r2SCAN+rVV10 gives orthorhombic Tl₄TiO₄ [No. 62] a bulk modulus of 10 GPa.

r2SCAN+rVV10 predicts that orthorhombic TaAu₂ [No. 63] has a bulk modulus of 210 GPa.

r2SCAN+rVV10 predicts that tetragonal Sc₂MgAl₅ [No. 123] has a bulk modulus of 85 GPa.

DFT (r2SCAN) gives tetragonal TaMo₈Fe [No. 83] a bulk modulus of 250 GPa.

DFT (PBEsol) gives trigonal Li₅Ga₂Al₂ [No. 164] a bulk modulus of 45 GPa.

DFT (r2SCAN) gives Ba4ScNb3O12 [Im-3m] a bulk modulus of 164 GPa.

r2SCAN+U gives monoclinic Ca₂CuNi₂V₃O₁₂ [No. 15] a bulk modulus of 107 GPa.

r2SCAN+U gives monoclinic Lu₉Cr₃Sb₄O₂₈ [No. 3] a bulk modulus of 185 GPa.

r2SCAN+rVV10 predicts that BaCaPCl [R3m] has a bulk modulus of 35 GPa.

DFT (r2SCAN) gives orthorhombic Ba₃InAsP₂ [No. 64] a bulk modulus of 41 GPa.

DFT (PBEsol) gives BaN4 [I4/mmm] a bulk modulus of 39 GPa.

r2SCAN+U gives monoclinic InV₃O₉ [No. 15] a bulk modulus of 33 GPa.

DFT (r2SCAN) predicts that orthorhombic Ti₃Zn₄Al₅ [No. 47] has a bulk modulus of 116 GPa.

r2SCAN+U predicts that monoclinic Na₄NiO₃ [No. 9] has a bulk modulus of 52 GPa.

DFT (r2SCAN) predicts that orthorhombic AgFe₂Se₃ [No. 62] has a bulk modulus of 47 GPa.

DFT (r2SCAN) gives cubic Ca₆Mg₂O [No. 225] a bulk modulus of 30 GPa.